{"formula": "amorphous Si3N4 with 4.3 NH2 and 4.3 NH per nm²", "case": "HfCl4 adsorbed on a full inhibitor layer of butanoic acid (bound by nPrCOOH + NH2* → C4H7O2* + NH3; 4.3 per nm²), 1.16 nm² cell", "xc": "r²SCAN+rVV10", "remark": "not checked against measurements; one patch of a glass that a learned potential made; the slab has a lower form", "ΔE_ads for the molecularly adsorbed state (negative = stable) [eV]": -1.20}